DFT results

r2SCAN meta-GGA predicts that cubic Gd3Bi5O12 [I-43m, No. 217] has a density ρ of 8.35 g/cm3, an energy above the convex hull of competing phases of -39 meV atom⁻¹ and an E_coh per atom of 5.12 eV atom⁻¹.
r2SCAN+U predicts that orthorhombic LFP (LiFePO4) [Pnma, No. 62] has a density ρ of 3.60 g/cm3 and an energy above the convex hull of competing phases of -14 meV atom⁻¹. Experimentally, LiFePO4 (Pnma) has a density of 3.58 g/cm³ (triphylite).
r2SCAN+rVV10 predicts that rhombohedral LiBiSe2 [R-3m, No. 166] has a density ρ of 6.50 g/cm3, an energy above the convex hull of competing phases of -23 meV atom⁻¹ and an E_coh per atom of 3.21 eV atom⁻¹.
r2SCAN+rVV10 gives HgSe3 [C2] a density ρ of 6.88 g/cm3, an energy above the convex hull of competing phases of 35 meV atom⁻¹ and an E_coh per atom of 2.30 eV atom⁻¹.
r2SCAN meta-GGA predicts that cubic WIr7 [Fm-3m, No. 225] has a density ρ of 22.13 g/cm3, an energy above the convex hull of competing phases of 41 meV atom⁻¹, an E_coh per atom of 7.38 eV atom⁻¹ and a total density of states (TDOS) at E_F of 0.63 per eV per atom.
r2SCAN+rVV10 predicts that orthorhombic lanthanum niobate (LaNbO4) [Pbcn, No. 60] has a density ρ of 5.67 g/cm3 and an E_coh per atom of 7.18 eV atom⁻¹. When LaNbO4 (monoclinic, C2/c) is measured, the density is 5.906 g/cm³ (powder, X-ray density, XRD unit cell).
r2SCAN meta-GGA gives hexagonal Li2Hf3N4 [P63/mmc, No. 194] a density ρ of 10.51 g/cm3, an energy above the convex hull of competing phases of 11 meV atom⁻¹, an E_coh per atom of 6.21 eV atom⁻¹ and a total density of states (TDOS) at E_F of 0.07 per eV per atom.
r2SCAN+rVV10 gives tetragonal palladium(II) selenide (PdSe) [P42/mmc, No. 131] a density ρ of 7.15 g/cm3, an E_coh per atom of 3.90 eV atom⁻¹ and a total density of states (TDOS) at E_F of 0.189 per eV per atom. Experiment gives PdSe (P42/m) a density of 7.8 g/cm³.
r2SCAN meta-GGA predicts that tetragonal Zr2N [P42/mnm, No. 136] has a density ρ of 6.74 g/cm3, an energy above the convex hull of competing phases of -34 meV atom⁻¹, an E_coh per atom of 6.77 eV atom⁻¹ and a total density of states (TDOS) at E_F of 0.43 per eV per atom.
r2SCAN meta-GGA gives Ta17Mo18CuC18 [P3m1] (no spin) a density ρ of 11.97 g/cm3, an E_coh per atom of 7.35 eV atom⁻¹ and a total density of states (TDOS) at E_F of 0.314 per eV per atom.
r2SCAN meta-GGA gives Sc3O4F [Pnma] a density ρ of 3.39 g/cm3, an energy above the convex hull of competing phases of 35 meV atom⁻¹ and an E_coh per atom of 6.94 eV atom⁻¹.
r2SCAN meta-GGA gives SrLa8Zr7N16 [P-1] a density ρ of 7.11 g/cm3, an E_coh per atom of 6.35 eV atom⁻¹ and a total density of states (TDOS) at E_F of 0.246 per eV per atom.
r2SCAN meta-GGA gives monoclinic LiSr2Zn2GaN4 [P21/m, No. 11] a density ρ of 5.51 g/cm3, an energy above the convex hull of competing phases of 24 meV atom⁻¹ and an E_coh per atom of 3.60 eV atom⁻¹.
r2SCAN+rVV10 predicts that orthorhombic Ba2NiH4 [Pnma, No. 62] has a density ρ of 5.21 g/cm3, an energy above the convex hull of competing phases of -4 meV atom⁻¹ and an E_coh per atom of 3.24 eV atom⁻¹.
r2SCAN meta-GGA predicts that rhombohedral Cs3BS3 [R-3c, No. 167] has a density ρ of 3.20 g/cm3, an energy above the convex hull of competing phases of 39 meV atom⁻¹ and an E_coh per atom of 3.65 eV atom⁻¹.
r2SCAN meta-GGA predicts that hexagonal CaNiSb [P-6m2, No. 187] (non-spin-polarized) has a density ρ of 5.36 g/cm3, an E_coh per atom of 3.80 eV atom⁻¹ and a total density of states (TDOS) at E_F of 0.547 per eV per atom.
r2SCAN+U gives monoclinic NiTi11O24 [P2, No. 3] a density ρ of 4.42 g/cm3 and an energy above the convex hull of competing phases of 41 meV atom⁻¹.
r2SCAN+rVV10 predicts that monoclinic Cu2SiSe3 [P21/c, No. 14] has a density ρ of 5.34 g/cm3, an energy above the convex hull of competing phases of 72 meV atom⁻¹ and an E_coh per atom of 3.82 eV atom⁻¹. In experiments on Cu2SiSe3 (β, monoclinic, Cc), the density is 5.237 g/cm³ (X-ray density).
r2SCAN+rVV10 predicts that cubic Lu3AsS3 [Pm-3m, No. 221] has a density ρ of 7.21 g/cm3, an energy above the convex hull of competing phases of 127 meV atom⁻¹ and an E_coh per atom of 5.75 eV atom⁻¹.
r2SCAN meta-GGA gives monoclinic Ac2C2N [C2/m, No. 12] a density ρ of 8.19 g/cm3, an energy above the convex hull of competing phases of 40 meV atom⁻¹, an E_coh per atom of 6.04 eV atom⁻¹ and a total density of states (TDOS) at E_F of 0.30 per eV per atom.
r2SCAN meta-GGA predicts that trigonal In6W4Se17 [P312, No. 149] has a density ρ of 6.72 g/cm3, an energy above the convex hull of competing phases of 32 meV atom⁻¹, an E_coh per atom of 3.93 eV atom⁻¹ and a total density of states (TDOS) at E_F of 0.09 per eV per atom.
r2SCAN+rVV10 gives romarchite (tin monoxide) a density ρ of 6.52 g/cm3 and an E_coh per atom of 4.58 eV atom⁻¹. In the lab, SnO (P4/nmm) shows a density of 6.25 g/cm³ (tetragonal, PbO (red) type) and a cohesive energy of 837.1 kJ/mol, or 4.338 eV per atom (standard enthalpy of atomisation at 298 K).
r2SCAN meta-GGA predicts that trigonal PmSmF6 [P321, No. 150] has a density ρ of 6.87 g/cm3 and an energy above the convex hull of competing phases of 6 meV atom⁻¹.
r2SCAN meta-GGA gives tetragonal CsSc4Ir12Be2Ge2 [I4/mmm, No. 139] a density ρ of 13.00 g/cm3, an energy above the convex hull of competing phases of 177 meV atom⁻¹, an E_coh per atom of 6.14 eV atom⁻¹ and a total density of states (TDOS) at E_F of 0.42 per eV per atom.
r2SCAN meta-GGA gives La5Ir2O12 [C2/m] a density ρ of 7.20 g/cm3, an energy above the convex hull of competing phases of -24 meV atom⁻¹ and an E_coh per atom of 6.39 eV atom⁻¹.
DFT (PBEsol) gives hexagonal VW3C4 [P63/mmc, No. 194] a density ρ of 13.69 g/cm3, an energy above the convex hull of competing phases of 55 meV atom⁻¹ and a total density of states (TDOS) at E_F of 0.44 per eV per atom.
r2SCAN meta-GGA gives tetragonal NdMnTi2O6 [P42/nmc, No. 137] a density ρ of 5.79 g/cm3, an energy above the convex hull of competing phases of 32 meV atom⁻¹ and a total density of states (TDOS) at E_F of 0.23 per eV per atom.
r2SCAN+rVV10 predicts that rhombohedral MoSb2O6(SO4)2 [R-3, No. 148] has a density ρ of 4.53 g/cm3 and an E_coh per atom of 4.53 eV atom⁻¹.
r2SCAN meta-GGA predicts that monoclinic K2ZnZrSe3S [Cm, No. 8] has a density ρ of 4.05 g/cm3, an energy above the convex hull of competing phases of 31 meV atom⁻¹ and an E_coh per atom of 3.84 eV atom⁻¹.
r2SCAN meta-GGA predicts that Ca2PdO3 [Immm] has a density ρ of 4.95 g/cm3, an energy above the convex hull of competing phases of 59 meV atom⁻¹ and an E_coh per atom of 5.13 eV atom⁻¹.
r2SCAN meta-GGA gives tetragonal Ba4LaIn2SnO10 [P4/mmm, No. 123] a density ρ of 6.59 g/cm3, an energy above the convex hull of competing phases of 58 meV atom⁻¹, an E_coh per atom of 5.23 eV atom⁻¹ and a total density of states (TDOS) at E_F of 0.08 per eV per atom.
r2SCAN meta-GGA predicts that Tl2Sc6Sb3Te6 [P63/mcm] has a density ρ of 5.72 g/cm3, an energy above the convex hull of competing phases of 27 meV atom⁻¹, an E_coh per atom of 4.04 eV atom⁻¹ and a total density of states (TDOS) at E_F of 0.17 per eV per atom.